Calculated properties

r²SCAN predicts that a Ga atom (with a share of the trapped electrons; neighbours O at 1.88, 1.91 and 1.93 Å; nearest metal In at 2.62 Å; 3.0 Å from the defect) at interstitial H (charge -1; as a hydroxyl; nearest metals Ga at 2.6 Å, Ga at 2.7 Å, Zn at 2.8 Å, In at 2.9 Å and In at 3.0 Å) in amorphous InGaZnO4 of low density (5.53 g/cm³) (remark: such values missed their lab check; a learned potential made the glass; metals trap two of the electrons, and in HSE06 such forms are almost never as stable as charge +1; includes a lasting rearrangement of the glass) has a C_Q (e²qQ/h) of ⁷¹Ga of 25.5 MHz and an asymmetry parameter η of the electric field gradient tensor of 0.29.
HSE06 on r²SCAN geometries gives a Ga atom (bonded to 5 O; 2.96 Å from the defect) at interstitial H (charge -1; as H on metal; nearest metals Ga at 1.6 Å, Ga at 2.4 Å, Ga at 2.6 Å, Ga at 2.9 Å and Ga at 2.9 Å) in glassy Ga2O3 (remark: such values missed their lab check; a learned potential made the glass; the structure isn't a minimum in HSE06; usually not the lowest form at this charge) a C_Q (e²qQ/h) of ⁷¹Ga of 5.8 MHz.
r²SCAN gives a Ga atom (bonded to 4 O at 1.81 to 1.97 Å) in a-In-Ga-O (cation ratio In:Ga = 1:1) (defect-free, quenched sample 3) (remark: such values missed their lab check; a learned potential made the glass) a C_Q (e²qQ/h) of ⁷¹Ga of 29.9 MHz and an asymmetry parameter η of the electric field gradient tensor of 0.19.
HSE06 on r²SCAN geometries predicts that a Ga atom (neighbours O at 1.78, 1.83, 1.88 and 2.04 Å; nearest metal Ga at 2.85 Å; 3.0 Å from the defect) at an O vacancy (charge +2; the missing O was bonded to 1 In and 2 Ga; nearest metals Ga at 2.2 Å, In at 2.6 Å, Ga at 3.0 Å, Zn at 3.4 Å and In at 3.5 Å) in amorphous mixed oxide of indium, gallium and zinc in the atomic proportions 1:3:2 (remark: such values missed their lab check; a learned potential made the glass; includes a lasting rearrangement of the glass) has a C_Q (e²qQ/h) of ⁷¹Ga of 32.7 MHz and an asymmetry parameter η of the electric field gradient tensor of 0.28.